* tetragonal Cl2I2MgRb2 in I4/mmm, #139: r2SCAN+rVV10 volume 33.0 Å³/atom